Calculated properties

We ran r2SCAN on K2AlF6 [P-3m1] and found that its lattice constant a is 5.585 Å, its lattice constant c is 4.534 Å, its ρ_calc is 2.972 g/cm3, its average nearest-neighbor distance is 2.015 Å, its shortest F nearest-neighbour distance is 1.799 Å and its maximum first-shell bond length around fluorine is 1.799 Å.
When Zn2MgCd3Se5Te [Cm, no. 8] (+1.5% shear strain between [100] and [010]) is calculated with PET-OMAD-S (machine-learned potential), the energy relative to the unstrained structure is 0.259 meV/atom and the shearing stress is 0.196 GPa.
When ZnSb2O6 [C2/m, no. 12] is calculated with PBEsol, the electron effective mass is 0.20 mₑ.
We ran PBEsol on CaNa2SiSe4 [I-42m, no. 121] and found that its electron effective mass is 0.23 mₑ.
We ran PBEsol on Pb2CdSn2S5 (lead cadmium tin sulfide) [R-3m, no. 166] (+0.5% biaxial strain in the (0001) plane) (remark: doubtful: the gap is so narrow that the bands may be crossed or inverted) and found that its calculated minimum vertical band gap is 0.108 eV.
We ran PBEsol on the Zr-Ru-Cu compound Zr3Ru2Cu [P4/mmm, no. 123] (on the lattice of Zr3Fe2Cu) and found that its N(E) within ~0.2 eV of EF is 0.593 states/eV per atom.
When NiCoGe [I4mm] is calculated with r2SCAN, the N(E) within ~0.2 eV of EF is 0.664 states/eV per atom, the mean magnitude of the group velocity on the Fermi surface is 4.114 10⁵ m/s, the degree of spin polarisation around EF is -35.83 % and the largest atomic spin magnetic moment is 1.258 μB.
We ran r2SCAN on the Mn-Al compound MnAl [Imma, no. 74] (no spin) and found that its cell volume per atom is 12 Å^3/atom.
When Y4CGa2 [I4/mmm] (on the lattice of Y4CSn2) is calculated with PBEsol, the N(E) within ~0.2 eV of EF is 0.794 states/eV per atom.
We ran HLE17 on cubic CoLaO3 [Pm-3m, no. 221] and found that its power reflection coefficient at 589 nm is 35.04 %, its index of refraction n for 589 nm light is 1.611, its k (589 nm) is 1.761, its index of refraction n for 193 nm light is 1.671 and its k (193 nm) is 0.929.
When CeAg3As2 (cerium silver arsenide) [P-3m1, no. 164] is calculated with HSE06, the largest atomic spin magnetic moment is 0.985 μB.
We ran r2SCAN on CdPdPtGe2 (cadmium palladium platinum germanide) [I-4m2, no. 119] and found that its cell volume per atom is 18 Å^3/atom.
We ran HSE06 on GaYI2Cl2 [P-1, no. 2] (-1% biaxial strain in the (001) plane) (remark: doubtful) and found that its electron effective mass is 1.35 mₑ.
We ran PBEsol on the Ti-Au-Zn compound Ti4AuZn3 [P4/mmm, no. 123] and found that its cell volume per atom is 15 Å^3/atom.
We ran PBEsol on the Sc-Fe-Ga compound ScFe2Ga4 [I4/mmm, no. 139] (at 8 GPa) and found that its lattice constant a is 6.186 Å, its lattice constant c is 4.883 Å, its ρ_calc is 7.740 g/cm3 and its average nearest-neighbor distance is 2.486 Å.
When the V-Cd compound VCd3 [Pm-3m, no. 221] is calculated with r2SCAN, the elastic Debye temperature θD is 218.9 K.